DFT results

Q: What does r2SCAN meta-GGA give for tetragonal intermetallic Fe5ZnAl2 (I4/mmm)?
A: The unscreened free-carrier plasma energy ħω_p is 4.82 eV, the first (lowest) plasmon energy is 17.34 eV, the plasmonic figure of merit −ε′/ε″ at 633 nm is 0.30, the solar-weighted absorptance of an optically thick sample is 38 %, the visible light transmission (VLT) through a 10 nm film is 30 % and the width of the photon-energy range with hyperbolic dispersion is 0.00 eV.